[LDA + Kubo-Greenwood on PBEsol geometries] Rh2Si [Pnma], randomly placed Si atoms on Rh sites, 6.2 per 100 lattice sites, or 9% of the Rh sites, atoms at rest, averaged over directions (remark: not checked against measurements; the perfect host distorts too): residual resistivity = 162 μΩ cm, residual resistivity per defect concentration = 26 μΩ cm per % of sites
[PBEsol + Kubo-Greenwood] orthorhombic NiSi [Pnma, no. 62], randomly placed B atoms on Si sites, Si-site fraction 12%, overall site fraction 6.2/100, no phonons, direction-averaged (remark: not checked against measurements; the extrapolation to zero broadening is over 20% unsure; a cell changed shape, which a film might not allow): residual resistivity = 19.3 μΩ cm, residual resistivity per defect concentration = 3.1 μΩ cm per % of sites
[r²SCAN + Kubo-Greenwood on PBEsol geometries] hexagonal Al₅W [P6₃22, no. 182], randomly placed Al atoms on W sites, W-site fraction 38%, overall site fraction 6.2/100, no phonons, direction-averaged (remark: not checked against measurements): residual resistivity = 93.8 μΩ cm, residual resistivity per defect concentration = 15 μΩ cm per % of sites
[r²SCAN + Kubo-Greenwood on PBEsol geometries] cubic Mo₃Si [Pm-3n, no. 223], randomly placed Mo atoms on Si sites, Si-site fraction 12%, overall site fraction 3.1/100, no phonons, direction-averaged (remark: not checked against measurements): residual resistivity = 58.1 μΩ cm, residual resistivity per defect concentration = 19 μΩ cm per % of sites
[LDA + Kubo-Greenwood on PBEsol geometries] tetragonal Al₂Cu [I4/mcm, no. 140], randomly placed Al vacancies, Al-site fraction 18%, overall site fraction 11.9/100, no phonons, direction-averaged (remark: not checked against measurements; the lattice partly rebuilt itself on relaxing; a cell changed shape, which a film might not allow): residual resistivity = 37.8 μΩ cm, residual resistivity per defect concentration = 3.2 μΩ cm per % of sites
[LDA + Kubo-Greenwood on PBEsol geometries] Al [Fm-3m], randomly placed Si atoms on Al sites, 12.0 per 100 lattice sites, atoms at rest, averaged over directions (remark: not checked against measurements): residual resistivity = 4.7 μΩ cm, residual resistivity per defect concentration = 0.39 μΩ cm per % of sites
[LDA + Kubo-Greenwood on PBEsol geometries] cubic W [Im-3m, no. 229], randomly placed P atoms on W sites, concentration of 12.0 per 100 host sites, no thermal vibrations, isotropic average (remark: not checked against measurements; spin-orbit coupling, which is left out, would probably raise it): residual resistivity = 101 μΩ cm, residual resistivity per defect concentration = 8.4 μΩ cm per % of sites
[PBEsol + Kubo-Greenwood] cubic Ta [Im-3m, no. 229], randomly placed interstitial O atoms, concentration of 6.0 per 100 host sites, no thermal vibrations, isotropic average (remark: not checked against measurements): residual resistivity = 28.6 μΩ cm, residual resistivity per defect concentration = 4.8 μΩ cm per % of sites
[LDA + Kubo-Greenwood on PBEsol geometries] cubic AlRu [Pm-3m, no. 221], randomly placed Cl atoms on Ru sites, Ru-site fraction 12%, overall site fraction 6.1/100, no phonons, direction-averaged (remark: not checked against measurements; many defects may have changed form on relaxing): residual resistivity = 127 μΩ cm, residual resistivity per defect concentration = 21 μΩ cm per % of sites
[r²SCAN + Kubo-Greenwood on PBEsol geometries] cubic Cu [Fm-3m, no. 225], randomly placed Al atoms on Cu sites, concentration of 2.9 per 100 host sites, no thermal vibrations, isotropic average (remark: not checked against measurements): residual resistivity = 2.8 μΩ cm, residual resistivity per defect concentration = 0.97 μΩ cm per % of sites
[PBEsol + Kubo-Greenwood] hexagonal Pd₂Si [P-62m, no. 189], antisite disorder, LRO parameter 0.90, ordered = 1, random = 0, no phonons, orientation-averaged (remark: not checked against measurements; part may come from the host's own distortion; a cell changed shape, which a film might not allow): residual resistivity = 94.2 μΩ cm
[PBEsol + Kubo-Greenwood] Al2Ti [Cmmm], randomly placed Al vacancies, 6.2 per 100 lattice sites, or 9% of the Al sites, atoms at rest, averaged over directions (remark: not checked against measurements): residual resistivity = 96.6 μΩ cm, residual resistivity per defect concentration = 15 μΩ cm per % of sites
[PBEsol + Kubo-Greenwood] TaC [Fm-3m], randomly placed Si atoms on Ta sites, 5.8 per 100 lattice sites, or 12% of the Ta sites, atoms at rest, averaged over directions (remark: not checked against measurements): residual resistivity = 53.2 μΩ cm, residual resistivity per defect concentration = 9.2 μΩ cm per % of sites
[PBEsol + Kubo-Greenwood] PtSi [Pnma], randomly placed Pt atoms on Si sites, 6.0 per 100 lattice sites, or 12% of the Si sites, atoms at rest, averaged over directions (remark: not checked against measurements; the perfect host distorts too; part may come from the host's own distortion; a cell changed shape, which a film might not allow): residual resistivity = 113 μΩ cm, residual resistivity per defect concentration = 19 μΩ cm per % of sites
[PBEsol + Kubo-Greenwood] cubic HfN [Fm-3m, no. 225], randomly placed Ti atoms on Hf sites, Hf-site fraction 6%, overall site fraction 2.9/100, no phonons, direction-averaged (remark: not checked against measurements; the extrapolation to zero broadening is over 20% unsure): residual resistivity = 2.9 μΩ cm, residual resistivity per defect concentration = 1.0 μΩ cm per % of sites
[PBEsol + Kubo-Greenwood] cubic Ir [Fm-3m, no. 225], randomly placed interstitial C atoms, concentration of 5.8 per 100 host sites, no thermal vibrations, isotropic average (remark: not checked against measurements; spin-orbit coupling, which is left out, would probably raise it): residual resistivity = 11.9 μΩ cm, residual resistivity per defect concentration = 2.1 μΩ cm per % of sites